tetragonal Ba2Mg4Pb3Sb in P-4m2 by vdW-DF-C09 => average DOS within approximately ±0.4 eV of the Fermi level 0.218 states/eV per atom
ZrTa3Si2 in Pmc21 by DFT (PBE) => average DOS within approximately ±0.4 eV of the Fermi level 0.590 states/eV per atom
InLiO in P4/mmm, neutral In-on-Li antisite, 24-atom cell by rev-vdW-DF2 => average DOS within approximately ±0.4 eV of the Fermi level 0.152 states/eV per atom
ZrMoTe8 in P422 by DFT (PBE) => average DOS within approximately ±0.4 eV of the Fermi level 0.336 states/eV per atom
tetragonal Ba2Mn3As2O2 in I-4m2 by r2SCAN meta-GGA => average DOS within approximately ±0.4 eV of the Fermi level 0.200 states/eV per atom, maximum local spin moment 3.706 μB
monoclinic HfZrTi2Si8 in C2 by r2SCAN meta-GGA => average DOS within approximately ±0.4 eV of the Fermi level 0.247 states/eV per atom
Hf3ZrN4 in Cm, neutral Hf vacancy (site 1 of 2), 40-atom cell by r2SCAN meta-GGA => average DOS within approximately ±0.4 eV of the Fermi level 0.256 states/eV per atom
trigonal TaNbN in P3m1, neutral C_i, 27-atom cell by DFT (PBEsol) => average DOS within approximately ±0.4 eV of the Fermi level 0.449 states/eV per atom
orthorhombic Fe2Co2Ni in Imm2 by DFT (PBEsol) => average DOS within approximately ±0.4 eV of the Fermi level 1.071 states/eV per atom, near-EF spin polarization -55.31 %, maximum local spin moment 2.624 μB
Hf3NbO8 in I-42m by DFT (PBEsol) (remark: doubtful) => average DOS within approximately ±0.4 eV of the Fermi level 0.339 states/eV per atom
ZrTaSnSe5S, nanosheet by DFT (PBE) => average DOS within approximately ±0.4 eV of the Fermi level 0.285 states/eV per atom, ΔE_mix vs. isostructural 2D ZrTaSnS6 and 2D ZrTaSnSe6 1.004 meV/atom
trigonal LiIn2 in P-3m1, Ga_Li, 25% Ga by PBE+D3(BJ)+SOC (remark: doubtful: the k-mesh, or the interpolation on it, may be too coarse) => average DOS within approximately ±0.4 eV of the Fermi level 0.428 states/eV per atom
hexagonal Be2TaVB2 in P-6m2, neutral Ta_Be, 24-atom cell by DFT (PBEsol) => average DOS within approximately ±0.4 eV of the Fermi level 0.379 states/eV per atom
monoclinic W2Mo2Se3Te5 in Pm, As_Te (site 3 of 5), 1 in 10 by PBE+D3(BJ) => average DOS within approximately ±0.4 eV of the Fermi level 0.327 states/eV per atom
rhombohedral Mo3CP2 in R32, Ta_Mo, 16.7% Ta by DFT (PBE) => average DOS within approximately ±0.4 eV of the Fermi level 0.383 states/eV per atom
Hf3CN2 in P21/m, neutral C interstitial, 24-atom cell by r2SCAN meta-GGA => average DOS within approximately ±0.4 eV of the Fermi level 0.205 states/eV per atom